Calculated properties

Al-site P at the commensurate Al3Sc(111)/TaN(0001) heterointerface, with TaN in the WC structure type and N-terminated, one solute atom per 0.87 nm², matched at 1:4 surface cells, rotated by 0°, TaN strained by -1.6% and -1.6%; RPBE (remark: not checked against measurements; an idealized interface, with no sites tried inside the TaN); minimum segregation energy over all sites, relative to a substitutional site in bulk Al3Sc (negative if bound): -0.20 eV